Crystal; Space group; Case; Functional; Remark; Result; lab value
Ag₃Co₃Sn₂; Pmm2, no. 25; (100) biaxial strain, ε = +1%; DFT-PBE; doubtful: the k-mesh, or the interpolation on it, may be too coarse; magnetic moment 0.6 μB per atom; -
Cr₃Ge₂Mn₃; P6̄m2, no. 187; -; MACE-MPA-0 (machine-learned potential); without LO-TO splitting; highest zone-center phonon 260 cm⁻¹; -
Cl₁₂FeRb₄Sb; P4/mmm, no. 123; (001) biaxial strain, ε = -2%; DFT-PBE; -; strain normal to the (001) plane 2.249 %; -
anhydrous lithium hydroxide (LiOH); P4/nmm, no. 129; (001) biaxial strain, ε = +2%; PBE+D3(BJ); doubtful; "lattice constant c 3.961 Å; shortest distance from H to its first shell of neighbours 0.970 Å; longest distance from H to its first shell of neighbours 0.970 Å"; unstrained LiOH (tetragonal, P4/nmm): a = 3.549, c = 4.334 Å (single crystal, single-crystal neutron diffraction)
α-germanium(II) selenide; -; (100) biaxial strain, ε = -0.8%; rev-vdW-DF2; -; "energy relative to the unstrained cell 1.040 meV/atom; mean in-plane stress, positive in tension -0.831 GPa"; -
BaO₆SrZr₂; Fm3̄m, no. 225; -; DFT-PBE; without LO-TO splitting; highest zone-center phonon 796 cm⁻¹; -
ordered GaSe₀.₂₅S₀.₇₅; P3m1, no. 156; -; PET-OMAD-S+D3(BJ) (machine-learned potential); -; formation energy -0.7 eV per atom; -
L21 AlFe₂Nb; -; -; HSEsol; doubtful: the step to a band edge, which was taken from another method's bands, may not hold here; calculated smallest direct gap 1.666 eV; -
Co₃Cu₄Pt; P3m1, no. 156; -; EAM (force field); -; lowest optical phonon at the zone centre (negative if imaginary) 38.08 cm⁻¹; -
aluminium nitride (AlN); Fm3̄m, no. 225; uniaxial strain ε = +1% along [111]; DFT-PBEsol; -; lowest optical phonon at the zone centre (negative if imaginary) 452.6 cm⁻¹; -
HfNbS₆Sn; P3m1, no. 156; -; PBE+D3(BJ); -; volume 21 Å³ per atom; -
AsBiK₄Zn; R3m, no. 160; (101̄0) biaxial strain, ε = -0.5%; PET-OMAD-S (machine-learned potential); -; "energy relative to the unstrained cell 0.177 meV/atom; mean in-plane stress, positive in tension -0.147 GPa"; -